Computed values

1. calcium tin telluride CaSn<sub>4</sub>Te<sub>5</sub> in Immm: r2SCAN+rVV10 gap slope with pressure -58.6 meV/GPa, computed gap slope with log volume 2.69 eV, computed least direct gap slope with log volume 2.87 eV, hydrostatic bulk modulus 45.9 GPa
2. rubidium samarium oxide RbSmO<sub>2</sub> in R-3m: DFT (r2SCAN) (remark: 4f levels left out) gap slope with pressure 5.3 meV/GPa, computed gap slope with log volume -0.43 eV, computed least direct gap slope with log volume 0.36 eV, hydrostatic bulk modulus 80.7 GPa
3. Lu<sub>2</sub>Te<sub>5</sub>O<sub>13</sub> in P-1: r2SCAN+rVV10 gap slope with pressure -38.4 meV/GPa, computed gap slope with log volume 1.90 eV, computed least direct gap slope with log volume 0.90 eV, hydrostatic bulk modulus 49.6 GPa
4. potassium silver vanadium selenide K<sub>2</sub>AgVSe<sub>4</sub> in Fddd: r2SCAN+rVV10 gap slope with pressure -3.2 meV/GPa, computed gap slope with log volume 0.07 eV, computed least direct gap slope with log volume 0.27 eV, hydrostatic bulk modulus 21.2 GPa
5. SrPd(PO4)2 in P-3: DFT (r2SCAN) gap slope with pressure 12.9 meV/GPa, computed gap slope with log volume -0.86 eV, computed least direct gap slope with log volume -1.26 eV, hydrostatic bulk modulus 66.6 GPa
6. titanium iridium oxide TiIrO<sub>4</sub> in Pc: DFT (r2SCAN) gap slope with pressure -3.2 meV/GPa, computed gap slope with log volume 0.82 eV, computed least direct gap slope with log volume 0.50 eV, log moment slope with log volume 0.79, hydrostatic bulk modulus 257 GPa
7. SnH<sub>5</sub>C<sub>2</sub>PO<sub>3</sub> in Cc: r2SCAN+rVV10 gap slope with pressure -75.1 meV/GPa, computed gap slope with log volume 1.16 eV, computed least direct gap slope with log volume 1.60 eV, hydrostatic bulk modulus 15.4 GPa
8. Cs2GeP4O13 in P-1: DFT (r2SCAN) gap slope with pressure 120 meV/GPa, computed gap slope with log volume -3.50 eV, computed least direct gap slope with log volume -3.43 eV, hydrostatic bulk modulus 29.2 GPa